First-principles data

Calculations on F at the C position in 4H-SiC (4H polytype, charge +3, on the C site with 4 Si at 1.88 to 1.90 Å, atom: F with 4 Si at 1.88 to 2.33 Å, part of the defect) with PBEsol ΔSCF on r²SCAN geometries (remark: such values missed their lab check, which had only other elements) yield a F 1s binding energy minus that of fluorine substituting for carbon in charge state +1 of 0.75 eV.
Calculations on Cu at the Mg position in MgO (most stable geometry for each charge state) with DFT-HSE06 (remark: the supercell may bias an open shell's anisotropy; not checked against measurements) yield a lowest eigenvalue of the elastic dipole tensor in charge state 0 (positive for lattice expansion) of -2.4 eV, an intermediate eigenvalue of the elastic dipole tensor in charge state 0 (positive for lattice expansion) of 0.1 eV and a maximum eigenvalue of the elastic dipole tensor P_ij for q = 0 (positive = expansive) of 3.5 eV.
With PBEsol + dilute-defect thermodynamics, we obtain for an Al vacancy defect in tetragonal ZrAl3 (I4/mmm, no. 139) (D0_23-ordered, aluminum site at Wyckoff 4c) (remark: not checked against measurements) a low-T effective defect formation energy, E_f^eff, for the on-stoichiometry crystal of 1.75 eV.
Calculations on Cr at the Hf position in monoclinic HfO2 (charge -1, spin 3/2, about C1 symmetry, nucleus: O with 3 Hf at 2.07 to 2.12 Å, 2.75 Å from the atom with the most spin) with DFT-HSE06 yield a net p-electron spin within the atom's projector augmented-wave sphere of 0.009 electrons.
Calculations on a Zn atom (bonded to 4 O; 2.43 Å from the defect) at an O vacancy holding two H (charge +2; as one H on metal and a hydroxyl; the missing O was bonded to 3 In and 1 Zn; nearest metals Zn at 2.1 Å, In at 2.1 Å, In at 2.2 Å, In at 2.7 Å and Zn at 2.8 Å) in a-InZnO (In:Zn = 1:3) with HSE06 on r²SCAN geometries (remark: such values missed their lab check; a learned potential made the glass) yield an electric quadrupole interaction constant C_Q(⁶⁷Zn) of 31.7 MHz.
Calculations on gaseous P(OMe)⁺ (cation of: methoxophosphorus) with ωB97M-V//ωB97X-D3(BJ) yield a ground-state spin multiplicity (2S + 1) of 2.
Calculations on an In atom (with a share of the trapped electrons; neighbours O at 2.17, 2.21 and 2.30 Å; nearest metal In at 2.94 Å; 1.35 Å from the defect) at an O vacancy (charge 0; the missing O was bonded to 2 In and 1 Zn; nearest metals In at 1.4 Å, In at 2.1 Å, Zn at 2.2 Å, In at 3.2 Å and Zn at 3.3 Å) in amorphous indium gallium zinc oxide with an atomic ratio of In:Ga:Zn = 5:1:3 with LAK ΔSCF on r²SCAN geometries (remark: not checked against measurements; a learned potential made the glass) yield an E_B(In 3d) − ⟨E_B(In 3d, defect-free film)⟩ of 0.16 eV.
With RPBE//rev-vdW-DF2, we obtain for the reaction Ta((CH3)3CN)(N(CH3)2)3(g) + 9/2 [AlH(CH3)2]2(g) → Al3Ta(s) + 6 Al(CH3)3(g) + (CH3)3CNH2(g) + 3 CH3NCH2(g) + 5 H2(g) (remark: this method missed its lab check, putting depositions too far uphill) a ΔE_el for the reaction of 4.53 eV, a free energy of reaction, ΔG_r, at 200 °C and a partial pressure of 1 bar for each gas of -2.63 eV, a free energy of reaction, ΔG_r, at 300 °C and a partial pressure of 1 bar for each gas of -3.97 eV and a free energy of reaction, ΔG_r, at 400 °C and a partial pressure of 1 bar for each gas of -5.32 eV.
With ωB97M-V//ωB97X-D3(BJ), we obtain for the gas-phase oxidative addition Pt(CH3)2 + CH4 → PtH(CH3)3 (remark: this method missed its lab check on transition metals' reaction enthalpies; a species has a lower, rearranged form) an enthalpy of reaction at 298 K of 90.8 kJ/mol, a ΔG_rxn (100 °C, 1 bar) of 139.9 kJ/mol, a ΔG_rxn (200 °C, 1 bar) of 153.1 kJ/mol, a ΔG_rxn (300 °C, 1 bar) of 166.1 kJ/mol and a ΔG_rxn (400 °C, 1 bar) of 178.8 kJ/mol.
Calculations on an O atom (neighbours Ga at 1.92 Å (which has 4 O), In at 2.17 Å (5 O), In at 2.22 Å (6 O), In at 2.47 Å (6 O)) in amorphous indium gallium zinc oxide with an atomic ratio of In:Ga:Zn = 1:3:2 (quenched sample no. 1, free of defects) with HSE06 ΔSCF on r²SCAN geometries (remark: not checked against measurements; a learned potential made the glass) yield an E_B(O 1s) − ⟨E_B(O 1s, defect-free film)⟩ of -0.02 eV.
Calculations on a Zn atom (bonded to 4 O; 3.43 Å from the defect) at an O vacancy holding one H (charge +1; as H on metal; the missing O was bonded to 1 In, 2 Ga and 1 Zn; nearest metals Ga at 1.9 Å, Ga at 2.2 Å, In at 2.3 Å, Zn at 2.5 Å and Ga at 3.0 Å) in a-InGaZnO4 at a low density of 4.75 g/cm³ with HSE06 on r²SCAN geometries (remark: such values missed their lab check; a learned potential made the glass; the sign means little, as η is near 1) yield an electric quadrupole interaction constant C_Q(⁶⁷Zn) of -18.3 MHz.
Calculations on the gas-phase dissociation dmae → CH2NMe2 + HCHO (parent molecule: 2-dimethylaminoethoxyl radical) with ωB97M-V//ωB97X-D3(BJ) (remark: not checked against measurements) yield a BDE(0 K) of 0.18 eV.
With ωB97M-V//PBE0-D3(BJ), we obtain for the gas-phase reaction TiCl3(NEtMe) → TiCl3(NHMe) + C2H4 (remark: not checked against measurements) a one-step enthalpy of the transition state relative to the reactants at 298 K of 298.4 kJ/mol, a single-step Gibbs free energy barrier at 298 K and 1 bar of 296 kJ/mol, a single-step Gibbs free energy barrier at 500 K and 1 bar of 295 kJ/mol and a single-step Gibbs free energy barrier at 700 K and 1 bar of 293 kJ/mol.
Calculations on N substituting for one Ir atom in the outermost plane of stepped Ir(211) (N displaced from the lattice site after relaxation) with RPBE on rescaled rev-vdW-DF2 geometries (remark: the same calculation in rev-vdW-DF2 missed its lab check on pure metals) yield an energy change on replacing one iridium atom with nitrogen drawn from gaseous NH3 less 3/2 H2, the removed atom going to solid iridium of 1.19 eV and a segregation energy E_seg with respect to the same type of site at a depth of 4.6 Å (negative if this site is favoured) of -3.56 eV.
Calculations on polar orthorhombic (Pca21) Hf0.5Zr0.5O2 with Sc on 12.5% of the cation sites and compensating vacancies on 3.12% of the O sites ((001) film at +2% biaxial strain, one quasi-random Hf14Zr14Sc4O62 cell) with DFT-r2SCAN (remark: not checked against measurements; the polar phase is strongly distorted) yield an a lattice parameter of 5.339 angstrom, a lattice constant b of 5.155 angstrom and a c-axis lattice parameter of 5.044 angstrom.
With transition-state theory on HSE06-D3(BJ)//r²SCAN+rVV10, we obtain for the reaction Ge-H* + GeCl4 → Ge-Cl* + GeHCl3 on Ge(100)-(2×1), with one H on each dimer atom (1.28 nm² cell, gas at 10 Pa) (remark: not checked against measurements; with estimated vibrations) a lg(k_des/s⁻¹) for gaseous product desorption, T = 250 °C of 12.8.